Within DFT-r2SCAN, the (001) surface of TiVGe in Pnma (12.0 Å film) is found to have a density of states within about 0.2 eV of the Fermi level of 0.748 states/eV per atom.